Simulation summary

* eulytine (bismuth orthosilicate), Au_Bi center, 1 of 8 replaced: HSE06 hybrid DFT average distance from the impurity site to the 3 nearest atoms 1.988 Å, change in average atomic volume -1.772 %
* trigonal Ti₅V₃Al₂N₆ in P3m1, Bi_Ti center (site 2 of 5), 5% Bi substitution: r2SCAN meta-GGA (remark: doubtful: the result may have an error that comes from the set-up or the analysis) average distance from the impurity site to the 3 nearest atoms 2.696 Å
* cubic Pd₃Sn₂S₂ in I2₁3, Bi_Sn center, 1 of 8 replaced: r2SCAN meta-GGA average distance from the impurity site to the 3 nearest atoms 2.803 Å
* monoclinic ZrSnS₂Se₂ in C2/m, Bi_Se center (next to 1 Sn and 2 Zr), 1 of 8 replaced: r2SCAN+D3(BJ) average distance from the impurity site to the 3 nearest atoms 2.917 Å, change in average atomic volume 4.722 %
* ZnBi2O4 in C2/m, Pb substituting for Bi, 1 in 8: r2SCAN meta-GGA (remark: doubtful: the cell's symmetry or starting geometry may have kept it from a lower structure) average distance from the impurity site to the 3 nearest atoms 2.271 Å
* Ba4PI5 in P-1, Se substituting for I (site 3 of 3), 1 in 15: r2SCAN meta-GGA (remark: doubtful: the cells may differ in a second way, such as a distortion that only some of them made, so their differences needn't come from the stated change) average distance from the impurity site to the 3 nearest atoms 3.111 Å, change in average atomic volume -1.057 %
* rhombohedral CsAcTe₂ in R-3m, Sb_Te center, 12.5% Sb substitution: r2SCAN meta-GGA (remark: doubtful: the cells may be in different spin or electronic states, so their differences needn't come from the stated change) average distance from the impurity site to the 3 nearest atoms 3.395 Å
* La3Cu3Sb4 in I-43d, Ge substituting for Sb, 6.25% Ge: r2SCAN meta-GGA (remark: doubtful) average distance from the impurity site to the 3 nearest atoms 2.593 Å
* Ag2Cr2SiS6 in C2/m, P substituting for S (3-fold site), 1 in 18: r2SCAN meta-GGA (remark: not the ground state) average distance from the impurity site to the 3 nearest atoms 2.400 Å, change in average atomic volume -3.777 %
* AcPtI, Br_I center in a sheet, 5.56% Br substitution: HSE06 hybrid DFT average distance from the impurity site to the 3 nearest atoms 3.224 Å
* YbB2 in P6/mmm, O substituting for B, 1 in 36: r2SCAN meta-GGA (remark: doubtful: the result may have an error that comes from the set-up or the analysis) average distance from the impurity site to the 3 nearest atoms 2.128 Å
* cubic WSTe in F-43m, Cl_S center, 1 of 16 replaced: r2SCAN meta-GGA average distance from the impurity site to the 3 nearest atoms 2.426 Å
* monoclinic WMoS₂Te₂ in P2₁/m, Bi_Mo center, 1 of 4 replaced: r2SCAN+D3(BJ) average distance from the impurity site to the 3 nearest atoms 2.735 Å, change in average atomic volume 3.967 %
* AgNb3O8 in Cm, As substituting for O (site 7 of 8), 1 in 24: DFT (PBEsol) average distance from the impurity site to the 3 nearest atoms 2.317 Å, change in average atomic volume 3.311 %
* orthorhombic Bi₂TeO₅ in Aem2, Hf_Bi center (3-fold site), 1 of 8 replaced: r2SCAN+D3(BJ) (remark: doubtful) average distance from the impurity site to the 3 nearest atoms 2.072 Å
* monoclinic Ga₈Te₃Se₅ in Pm, As_Te center (site 1 of 3), 1 of 6 replaced: r2SCAN+D3(BJ) (remark: doubtful: the k-mesh, or the interpolation on it, may be too coarse) average distance from the impurity site to the 3 nearest atoms 2.417 Å
* rhombohedral Ba₂BiTaO₆, Hf_Ba center, 1 of 8 replaced: DFT (PBEsol) average distance from the impurity site to the 3 nearest atoms 2.096 Å, change in average atomic volume 0.406 %
* SeO2 in Pmc21, Al substituting for Se (site 2 of 2), 1 in 8: rVV10 average distance from the impurity site to the 3 nearest atoms 1.800 Å, change in average atomic volume 5.645 %
* TiS2, Bi substituting for S in a sheet, 1 in 24: r2SCAN meta-GGA (remark: doubtful: the cells may differ in a second way, such as a distortion that only some of them made, so their differences needn't come from the stated change) average distance from the impurity site to the 3 nearest atoms 2.802 Å
* rhombohedral BaNi₄O₈ in R-3m, B_O center (site 1 of 2), 1 of 16 replaced: r2SCAN meta-GGA (remark: doubtful: a label or description may not fit the structure that was computed) average distance from the impurity site to the 3 nearest atoms 1.382 Å
* trigonal In₄Se₃S in P3m1, Br_Se center (site 3 of 3), 16.7% Br substitution: r2SCAN+D3(BJ) average distance from the impurity site to the 3 nearest atoms 2.925 Å, change in average atomic volume -0.071 %